Computed values

formula & space group & theory & result \\
\hline
SrBiIn$_{2}$O$_{6}$ & R3 & HSE06 & largest sphere-integrated O moment magnitude 0.19 Bohr magnetons; largest sphere-integrated Bi moment magnitude 0.11 Bohr magnetons \\
Bi$_{6}$Ti$_{3}$MoO$_{18}$ & P1 & r2SCAN & molybdenum 4d occupation number per atom 3.3; centre of gravity of the occupied Mo 4d states with respect to the top of the valence band -4.71 eV; oxygen 2p occupation number per atom 4.9; centre of gravity of the occupied O 2p states with respect to the top of the valence band -2.51 eV \\